Calculated properties

| crystal | symmetry | system | functional | remark | result |
|---|---|---|---|---|---|
| an O vacancy with added H near the interface of monoclinic HfO2(001) on amorphous SiO2 | - | 5.9 Å into the monoclinic HfO2 from interface 1 | HSE06 | one site in one model; its depth differs with its charge | total spin moment in charge state -1 0.00 μ_B; nearest-neighbour distance of the H atom (H–Hf), q = -1 1.900 angstrom; partial charge of the hydrogen atom from intrinsic atomic orbitals, charge state -1 -0.23 e |
| WBr₅ + CH₃CH₂I + H₂ thermal ALD of W on an W(110) substrate, reactants dosed in the order listed | - | doses: 10 Pa for 2 s then 100 Pa for 10 s then 100 Pa for 10 s, with 5 s purges | a mean-field microkinetic model on optB88-vdW//rev-vdW-DF2 (worse than guessing on published processes) | this model missed its lab check; depends on steps whose barriers are unknown; no growth of W; that may be false, as this functional puts deposition too far uphill | net W atom uptake per ALD cycle at 100 °C 0.00 atoms/nm² |
| HfZrO4 | Pc | Mg on Hf's site next to Ti on Hf's site, polar orthorhombic phase, Hf and Zr in alternate (001) planes, charge -1, spin 1/2, about C1 symmetry, nucleus: O with 1 Ti at 1.78 Å, 1 Zr at 2.22 Å and 1 Mg at 2.34 Å, 2.71 Å from the atom with the most spin | HSE06 | this charge is never the stable one | ¹⁷O principal hyperfine coupling constant (smallest in magnitude) -0.71 MHz; ¹⁷O principal hyperfine coupling constant (middle by magnitude) -0.88 MHz; largest-magnitude principal value of the ¹⁷O hyperfine tensor -13.8 MHz; core-polarisation term of the isotropic ¹⁷O HFCC 3.46 MHz |
| clean GaN(10-10) | - | reaction C3H8(g) → CH(CH3)2* + H* (dissociative adsorption; CH(CH3)2 goes to the Ga atom and H to the N atom) at two top atoms that face each other across a trough (bare Ga and bare N), 1.32 nm² cell | RPBE//r2SCAN+rVV10 | r2SCAN+rVV10 missed its lab check on barriers | activation barrier relative to the adsorbed state 1.03 eV; saddle-point energy relative to the separated reactants 1.23 eV; reverse reaction barrier 1.41 eV; overall activation energy, largest rise from any state to a later one 1.23 eV |
| gaseous Y(vinyl)3⁺ | - | doublet, rearranged, cation of: trivinylyttrium | ωB97X-D3(BJ) | - | E_ZPE 3.461 eV |
| polar orthorhombic (Pca21) ZrO2 with Sc on 6.25% of the cation sites and V on 6.25% of the cation sites | - | stress-free, one quasi-random Zr28Sc2V2O64 cell, uniform polarization reversal with the polar and spacer layers swapping roles | PBEsol | the same calculation in r2SCAN+rVV10 missed its lab check; real films switch at far lower fields | forward intrinsic coercive field (maximum-slope estimate from the switching path) 4.8 MV/cm; backward-switching intrinsic Ec, from the steepest gradient of the energy–polarization path 7.0 MV/cm |
| Ir(111) surface step CH₃CH₂OH(a) → CH₃CH₂O(a) + H(a) (1.9 MeCp/nm² preadsorbed) | - | 1.61 nm² surface supercell | optB88-vdW//rev-vdW-DF2 | not checked against measurements | ΔE_rxn (species adsorbed separately) 0.09 eV |
| regular aluminum–oxygen bond near the interface of SiO₂ on the polar faces of Al₀.₂₅Ga₀.₇₅N | - | 0.1 Å into the amorphous SiO2 from interface 1, the metal face, (0001), of Al0.25Ga0.75N against SiO2, total charge 0, reaction: Al-O + H2 → Al-H + H-O | r2SCAN+rVV10 | one path at one site in one model; the reactants have a lower arrangement; not checked against measurements | forward barrier height 0.60 eV; energy of the final state relative to the initial state 0.55 eV |